crystal	case	theory	remark	dTS(Co–O) of the bond formed in the reaction [angstrom]	dTS(Co–C) of the bond cleaved in the reaction [angstrom]	lower bound on the magnitude of the imaginary vibrational frequency at the transition state [cm⁻¹]
SiOCH, modeled as methylated amorphous SiO2 with 2.8 Si-CH3 and 1.4 OH per nm²	reaction CoCp(CO)2 → Co(C5H5)(CO)* + CO (CoCp(CO)2 = dicarbonyl(cyclopentadienyl)cobalt), 1.45 nm² surface unit cell	r2SCAN+rVV10	one patch of a glass that a learned potential made; the slab may have a lower form	2.05	2.36	86